First-principles data

Ti$_7$NbN$_8$ (No. 12) (-2% uniaxial strain along [100]) was studied in PBEsol, where its longest N bond length in the first coordination shell equals 2.159 Å and its average strain perpendicular to the loading direction equals 0.578 %. Within r2SCAN, Ti2CN (Pmmn) (-0.8% uniaxial strain along [010]) is found to have a longest N bond length in the first coordination shell of 2.169 Å and an average strain perpendicular to the loading direction of 0.152 %. Ga$_2$AlN$_3$ (No. 71) (-1% uniaxial strain along [100]) was studied in PBEsol, where its longest N bond length in the first coordination shell equals 2.107 Å and its average strain perpendicular to the loading direction equals 0.202 %. Within PBE, BaSiN2 (Cmce) is found to have a longest N bond length in the first coordination shell of 1.792 Å. Within PBE, sinoite (disilicon dinitride oxide) (at 15 GPa) is found to have a longest N bond length in the first coordination shell of 1.709 Å and a ΔV/V$_0$ of -12.71 %. Sn$_2$Ge$_3$SiN$_8$ (No. 8) (+0.5% biaxial strain in the (001) plane) was studied in PBEsol, where its longest N bond length in the first coordination shell equals 2.136 Å and its strain component in the direction normal to (001) equals -0.205 %. Within PBE, In$_3$Ga$_2$AlN$_6$ (No. 8) (-1% uniaxial strain along [001]) is found to have a longest N bond length in the first coordination shell of 2.232 Å. Al$_3$B$_5$N$_8$ (No. 44) (at 3 GPa) was studied in rev-vdW-DF2, where its longest N bond length in the first coordination shell equals 1.626 Å and its ΔV/V$_0$ equals -6.576 %. Within PBE, Ti2N2O (Cmc21) (-3% uniaxial strain along [001]) is found to have a longest N bond length in the first coordination shell of 1.924 Å and an average strain perpendicular to the loading direction of 0.940 %. Within PBEsol, GeSi$_2$N$_4$ (No. 9) (-1% uniaxial strain along [001]) is found to have a longest N bond length in the first coordination shell of 1.847 Å and an average strain perpendicular to the loading direction of 0.190 %. Within r2SCAN, manganese silicon nitride (No. 33) (+1% biaxial strain in the (010) plane) is found to have a longest N bond length in the first coordination shell of 1.754 Å and a strain component in the direction normal to (010) of -0.805 %. Within PBE, ordered Hf$_{0.5}$Zr$_{0.5}$N (No. 12) (-1.5% uniaxial strain along [001]) is found to have a longest N bond length in the first coordination shell of 2.305 Å and an average strain perpendicular to the loading direction of 0.327 %. Within PBEsol, Ti$_6$CN$_5$ (No. 10) (+2.4% biaxial strain in the (001) plane) is found to have a longest N bond length in the first coordination shell of 2.157 Å and a strain component in the direction normal to (001) of -1.516 %. ordered Si$_{2.75}$Ge$_{0.25}$N$_4$ (No. 1) (-1% uniaxial strain along [001]) was studied in r2SCAN, where its longest N bond length in the first coordination shell equals 1.834 Å and its average strain perpendicular to the loading direction equals 0.250 %. Al₂GaInN₄ (Pm) (+1.5% strain applied along the [100] axis) was studied in PBEsol, where its longest N bond length in the first coordination shell equals 2.164 Å and its average strain perpendicular to the loading direction equals -0.323 %. Within PBE, Ta$_2$W$_2$C$_3$N (No. 42) (-1.5% biaxial strain in the (001) plane) is found to have a longest N bond length in the first coordination shell of 2.227 Å and a strain component in the direction normal to (001) of 0.940 %. Within PBEsol, InAl$_2$N$_3$ (No. 8) (+1% biaxial strain in the (010) plane) is found to have a longest N bond length in the first coordination shell of 2.167 Å and a strain component in the direction normal to (010) of -0.677 %. Within PBEsol, TiNbMo2N4 (Cm) (at 1.5 GPa) is found to have a longest N bond length in the first coordination shell of 2.273 Å and a ΔV/V$_0$ of -0.472 %. YSc$_3$InN$_5$ (No. 8) (-1% biaxial strain in the (010) plane) was studied in PBEsol, where its longest N bond length in the first coordination shell equals 2.400 Å and its strain component in the direction normal to (010) equals 0.530 %. Within PBE, Nb$_2$CN (No. 12) (-3% biaxial strain in the (001) plane) is found to have a longest N bond length in the first coordination shell of 2.311 Å and a strain component in the direction normal to (001) of 2.199 %. Within r2SCAN, Ge$_2$SiN$_4$ (No. 9) (-1% uniaxial strain along [010]) is found to have a longest N bond length in the first coordination shell of 1.873 Å. Within PBE, ZrNb$_2$N$_3$ (No. 71) (+1.2% biaxial strain in the (100) plane) is found to have a longest N bond length in the first coordination shell of 2.312 Å and a strain component in the direction normal to (100) of -0.796 %. YSc$_3$AlN$_5$ (No. 8) (+0.5% biaxial strain in the (010) plane) was studied in PBEsol (remark: doubtful), where its longest N bond length in the first coordination shell equals 2.429 Å. Within r2SCAN, ordered Ge$_{0.5}$Si$_{2.5}$N$_4$ (No. 6) (+1% uniaxial strain along [010]) is found to have a longest N bond length in the first coordination shell of 1.831 Å and an average strain perpendicular to the loading direction of -0.189 %.